| crystal | symmetry | method | result |
|---|---|---|---|
| monoclinic CoPtTe4 | P2/m | r2SCAN+rVV10 | electrons per atom (filled shells, Co 3d) 8.0; band centre from the Fermi level (filled shells, Co 3d) -1.66 eV; electrons per atom (filled shells, Pt 5d) 8.9; band centre from the Fermi level (filled shells, Pt 5d) -4.05 eV; electrons per atom (filled shells, Te 5s) 1.9; band centre from the Fermi level (filled shells, Te 5s) -11.64 eV |
| CuZrTiSe4 | Imma | HSE | calculated least direct gap 0.35 eV |
| monoclinic Rh3Pt4Zn2 | C2/m | r²SCAN | sizes of spin moments (with spin-orbit coupling, Rh) 0.00 μB; net spin moment (with spin-orbit coupling) 0.00 μB per formula unit |
| tetragonal CrTiV2O10 | P-4m2 | r2SCAN+rVV10 | field gradient Vzz (Cr) 3.48 ×10²¹ V/m²; field gradient's asymmetry (Cr) 0.00; quadrupole coupling size (Cr) 12.6 MHz; highest NQR line (Cr) 6.30 MHz; field gradient Vzz (Ti) 2.87 ×10²¹ V/m²; field gradient's asymmetry (Ti) 0.00 |